First-principles data

Co(0001) on HfO2(001) (tetragonal zirconia structure) | r2SCAN+rVV10 (remark: this method failed a lab check: a work of adhesion's change between two substrates) | work of interfacial separation per unit area 1.32 J/m^2 | interfacial work of adhesion (bounded above by 2γ of the metal) 1.32 J/m^2 | θ_c 119 degrees
RuAl(110) on Sc-ended ScB2(0001) (aluminium diboride structure) | r2SCAN+rVV10 | work of interfacial separation per unit area 4.07 J/m^2 | interfacial work of adhesion (bounded above by 2γ of the metal) 4.07 J/m^2 | θ_c 60 degrees | vertical distance across the interface 2.33 Å
KTaxNb1−xO3 (x = 0.75)/SrHfO3 heterojunction on a (001) SrHfO3 substrate | a dielectric-dependent hybrid + spin-orbit coupling (remark: this method failed a lab check: barrier for electrons) | E_c(SrHfO3) - E_c(KTa0.75Nb0.25O3) 2.594 eV
cubic TiC (100)/cubic Lu2Ti2O7 (100) interface | r2SCAN+rVV10 (remark: this method failed a lab check: work of separation) | interface separation energy 1.04 J/m^2